bare TiN(100), reaction RuO4 → RuO3* + O* at a full inhibitor layer of diethyl sulfide (bound by Et2S → C2H5S* + C2H5*; 2.2 per nm²), 1.78 nm² cell; r2SCAN+rVV10 (remark: an unconfirmed saddle; other bonds change too); Bader charge on the reacting Ti atom in the transition state 2.04 e; Bader charge on the reacting Ru atom in the transition state 1.48 e; Bader charge on the reacting O atom in the transition state -1.02 e